Computed values

Calculations on orthorhombic BeHF (I212121, orthorhombic) ((100)-plane biaxial strain: -2%) with r²SCANh yield a calculated energy band gap of 7.94 eV. Calculations on VNbW2C2 (Pm) with DFT-r2SCAN yield an electrical resistivity at 300 K of 14.1 μΩ·cm. With HSEsol, we obtain for rhombohedral GeSb3 (R-3m, rhombohedral) (remark: doubtful) a density of states within about 0.4 eV of the Fermi energy of 0.350 states/eV per atom and a mixing enthalpy (reference states: Sb and Ge, both in space group R-3m) of 42.53 meV per atom. Calculations on monoclinic La2YF3At6 (Cm, monoclinic) with DFT (LDA) (remark: doubtful: it includes the strain energy of another functional's geometry) yield a ΔEf of -2.43 eV atom⁻¹. With SCAN, we obtain for Ag (uniaxial strain ∥ [111]: +1.6%) a ρλ perpendicular to the c-axis of 8.437 10⁻¹⁶ Ω m², a ρ × λ parallel to the c axis of 8.569 10⁻¹⁶ Ω m², an energy difference ΔE with respect to the unstrained lattice of 1.131 meV per atom and a uniaxial normal stress (compression negative) of 1.723 GPa. With HISS, we obtain for rhombohedral Rb3WO3F3 (R3, rhombohedral) ([1-100]–[11-20] shear strain: +3%) a calculated energy band gap of 6.93 eV. Calculations on rhombohedral K2ZnGeCl6 (R3, rhombohedral) with DFT-r2SCAN yield a calculated min. direct gap of 4.083 eV. Calculations on ScTeBr (C2/m) with MACE-MPA-0+D3(BJ) (machine-learned potential) yield a shear modulus (VRH average) of 9.61 GPa, a Hill Young's modulus EH of 24.77 GPa and a ν (Hill average) of 0.288.